Calculated properties

crystal  symmetry  method  highest LO frequency of the IR-active modes [cm-1]
LiSi2B  P4_2/nmc  r2SCAN  692
BaAg2NiF6  P2_1/c  r2SCAN+U and HSE06  461
AgMgF3  Pnma  r2SCAN  565
FeP3O9  Cc  r2SCAN+U and HSE06  1329
SnV2O7  Pa-3  r2SCAN  1046
Ba2BiAlS5  Cmc2_1  r2SCAN and r2SCAN+rVV10  488
CsNO2  P3_121  r2SCAN  1350
CsMgH3  R-3m  r2SCAN  1205